Simulation summary

Our DFT code (LDA) run on ⅓ F + ⅓ H + ⅓ NH2 on the Si face of 3C-SiC(111) (remark: counted from the hydrogen-terminated face) finished: surface stress change = 0.0655 N/m
PBEsol run on H/OH-functionalized 3C-SiC(111) (Si face, H:OH = 2:1, ε = +2%) (remark: counted from the hydrogen-terminated face) finished: surface stress change = 0.0702 N/m
VASP (PBE) run on 3C-SiC(111) C face with a mixed CN/P (2:1) termination at a strain of −1% (remark: counted from the hydrogen-terminated face) finished: surface stress change = -5.57 N/m
Our DFT code (LDA) run on two-thirds As-terminated, one-third P-terminated Ge(111) surface held at +0.7% strain (remark: counted from the hydrogen-terminated face) finished: surface stress change = 2.50 N/m